{"compound": "TiO2 with an amorphous structure", "system": "reaction Ti-O + H2 → Ti-H + H-O of one molecule with one Ti-O bond, at one 2.22 Å bond picked as typical, with the attacked Ti bonded to 6 O, and the leaving O to 4 Ti at angles of 101°, 109° and 141° to the bond, with the molecule beside it, before it reacts", "method": "r2SCAN+rVV10", "remark": "a learned potential made the glass", "Bader effective charge of the Ti being attacked [e]": 2.27, "net atomic charge of the leaving O from Bader analysis [e]": -1.21, "partial charge (Bader) on the attacking H of the molecule [e]": 0.01, "Bader charge of the transferred hydrogen [e]": -0.01}